rhombohedral Ac1 In2 Mg4 [R-3m] by r²SCAN → formation energy -0.32 eV/atom
trigonal Ca1 Cl6 Cs1 Dy1 [P312] by r2SCAN+rVV10 → formation energy -2.67 eV/atom
orthorhombic As1 Au2 Ba1 Se4 [I222] by r2SCAN+rVV10 → formation energy -0.60 eV/atom
tetragonal As1 Li2 Rb1 Se4 [I-42m] by r2SCAN+rVV10 → formation energy -0.89 eV/atom
orthorhombic Ge5 Y2 [Pmmn] by r²SCAN → formation energy -0.55 eV/atom
Ce2PdPtP2 [P-6m2] by r²SCAN → formation energy -1.44 eV/atom
anti-ReO3 cuprous nitride by r²SCAN → formation energy 0.24 eV/atom [observed: formation enthalpy = 74.4 kJ/mol (D0_9, 298.15 K)]
SrCaAu4 [P6/mmm] by r²SCAN → formation energy -0.77 eV/atom
MoMn4Al [F-43m] by r²SCAN → formation energy 0.04 eV/atom
monoclinic Na2 Pd1 Rh2 Se6 [C2/m] by r²SCAN → formation energy -0.70 eV/atom
rhombohedral Au2 N1 Ni6 S1 [R-3m] by r²SCAN → formation energy -0.06 eV/atom
hexagonal P1 Pt1 Sc1 [P-62m] by r²SCAN → formation energy -1.33 eV/atom
triclinic F12 K6 Rh1 [P-1] by r²SCAN → formation energy -2.39 eV/atom
tetragonal Ba1 Ga1 Y1 [P4/nmm] by r²SCAN → formation energy -0.46 eV/atom
tetragonal Rh3 Ru1 Sc4 [I4/mmm] by r²SCAN → formation energy -0.98 eV/atom
hexagonal Al3 Au1 Ir1 Ni1 Zr3 [P-6] by r²SCAN → formation energy -0.83 eV/atom
rhombohedral As2 Au3 Cs3 [R-3m] by r2SCAN+rVV10 → formation energy -0.59 eV/atom
orthorhombic Cu1 Na1 Pu1 Te3 [Cmcm] by r2SCAN+rVV10 → formation energy -0.90 eV/atom
cubic Ni1 Rh7 [Fm-3m] by r²SCAN → formation energy 0.02 eV/atom
orthorhombic Ir2 Nb1 Ni4 Ta1 [Amm2] by r²SCAN → formation energy -0.45 eV/atom
monoclinic Ba1 Mo1 O6 U1 [C2/c] by r2SCAN+U → formation energy -2.88 eV/atom
tetragonal Ir1 Mn2 S4 [P4122] by r²SCAN → formation energy -0.81 eV/atom
CeNi5Si2 [Immm] by r²SCAN → formation energy -0.54 eV/atom
monoclinic Co1 Ga1 Y4 [C2/c] by r²SCAN → formation energy -0.25 eV/atom